HoCuPb (P63mc), (11-20) slab, 4.6 Å film by DFT-PBEsol -> mean distance to the nearest neighbour 2.737 Å, distance between the film's outermost nuclei 2.904 Å, shortest distance between two atoms 2.696 Å
Sn2SSe2Te (Imm2), In substituting for Sn (next to 1 S, 3 Se and 2 Te), 1 in 12 by DFT-HSE06 -> density of states within about 0.4 eV of the Fermi level 0.102 states/eV per atom
TiMn2S6, neutral V_S (next to 2 Mn and 1 Ti) in a sheet, 27-atom cell by HISS (remark: doubtful) -> electron affinity 5.48 eV
MnCr2O8, neutral Mn_Cr in a sheet, 33-atom cell by DFT (LDA) (remark: doubtful: differences from other cells or methods may come from unequal k-meshes, smearings or other settings) -> theoretical widest gap near the Fermi level 0.798 eV, theoretical gap between filled and empty levels 0.000 eV
chalcopyrite CuBSe2 (I-42d), Pt_Cu, 1 in 10 by mBEEF -> net spin moment of the cell 0.927 μB, largest spin moment on one atom 0.366 μB
HfZrSn2Se8 (P-3m1), I_Se (site 2 of 4), 1 in 24 by B1WC -> theoretical gap between filled and empty levels 0.000 eV
monoclinic arsenic(III) telluride, Rh_As (3-fold site), 1 in 12 by PBEsol+DMFT -> largest lasting moment of a d shell in the paramagnet 0.025 μB, largest instantaneous moment of a d shell 1.108 μB
osmium disilicide (Cmce) by rVV10 (remark: doubtful: it includes the strain energy of another functional's geometry) -> formation energy -0.30 eV per atom [measured: formation enthalpy -24.6 kcal/mol, or -0.356 eV/atom (298 K)]
Tl2HgSnTe4 (I-42m) by DFT-r2SCAN -> formation energy -0.30 eV per atom
BaAu2InBi (I-4m2), (100) slab, 9.4 Å film by DFT-r2SCAN -> mean distance to the nearest neighbour 2.932 Å, distance between the film's outermost nuclei 7.478 Å, shortest distance between two atoms 2.718 Å
HfNbSnS6 (P312), sheet, 2 layers by HSE06+D3(BJ) (remark: doubtful: the k-mesh, or the interpolation on it, may be too coarse) -> work function 5.81 eV
HgZn2Te3 (Imm2) by MACE-MPA-0 (machine-learned potential) -> formation energy -0.39 eV per atom
InGaPSb (I212121), neutral Ga-on-In antisite, 32-atom cell by HISS+SOC -> theoretical widest gap near the Fermi level 1.132 eV, theoretical gap between filled and empty levels 1.132 eV
CaMg4La5 (P4/mmm), (110) slab, 8.3 Å film by DFT-PBEsol -> surface energy 0.83 J/m²
TiNb4 (C2/m) by r2SCAN+D3(BJ)-ATM -> density of states within about 0.2 eV of the Fermi level 1.367 states/eV per atom
Y2MnAsO8 (I-4m2) by DFT-PBEsol -> elastic Debye temperature 476.9 K
Co2AlSi2 (P-3m1), In substituting for Si, 1 in 18 by DFT-PBEsol -> substitution energy 1.91 eV
Y6In5Ga (Cmmm), (100) slab, 7.8 Å film by DFT-r2SCAN -> mean distance to the nearest neighbour 3.164 Å, distance between the film's outermost nuclei 5.951 Å, shortest distance between two atoms 3.102 Å
K8CoCuP4 (P2/m) by DFT-PBEsol -> mean distance from Cu to its 2 nearest neighbours 2.159 Å, mean distance from Co to its 2 nearest neighbours 2.119 Å
nickel bismuthide (Cmcm), (100) slab, 3.7 Å film by DFT-HSE06 (remark: doubtful: it includes the strain energy of another functional's geometry) -> surface energy 0.50 J/m²
Hf3Zr6Ti3Fe2Se4 (P31m) by DFT-PBEsol -> volume 17.8 Å³ per atom
AgCu3In (P-1), neutral Cu_In, 30-atom cell by DFT-PBEsol -> mean outward shift of the defect site's first shell of neighbours -0.066 Å, largest shift of a host atom 0.179 Å
Ba2NbIrO6 (Fm-3m), Rb_Ba, 1 in 6 by DFT-r2SCAN -> lattice constant a 8.102 Å, mean distance from the doped site to its 12 nearest neighbours 2.890 Å, change in volume per atom -0.812 %
In5Al2NP6 (P1) by DFT-HSE06 -> theoretical widest gap near the Fermi level 1.040 eV, theoretical gap between filled and empty levels 1.040 eV
Cd3SSe2 (P63mc), neutral Cd vacancy (next to 3 S and 1 Se), 48-atom cell by DFT-r2SCAN -> mean outward shift of the defect site's first shell of neighbours -0.070 Å, largest shift of a host atom 0.290 Å
ordered Rb0.8K0.2F (I4/m), (110) slab, 12.4 Å film by DFT-HSE06 -> electron affinity 0.55 eV
Al2WO6 (P-31m) by DFT-r2SCAN -> mean electron effective mass 1.73 electron masses
ordered Sn0.5Ge0.5O2 (C2/m), (001) slab, 7.4 Å film by DFT-r2SCAN -> ionization potential 8.59 eV
Mg2PtGaO6 (R3), neutral V_O (site 1 of 2), 40-atom cell by optB88-vdW -> density of states within about 0.4 eV of the Fermi level 0.394 states/eV per atom
Pd6Au2Ag (C2/m), (100) surface, 8.4 Å film by TM (remark: doubtful: it includes the strain energy of another functional's geometry) -> surface energy 2.04 J/m²
MgSc3In2 (P4/mmm), (110) slab, 7.5 Å film by SCAN+rVV10 -> work function 4.09 eV
AlB2-type niobium diboride (P6/mmm), La_Nb, 1 in 8 by vdW-DF3-opt1 -> density of states within about 0.4 eV of the Fermi level 0.355 states/eV per atom